film of P4_12_12 TeO2(110) on P-3m1 ZrSe2(0001) / r2SCAN+rVV10 / W_sep 0.20 J/m^2 / minimum interfacial distance 3.30 Å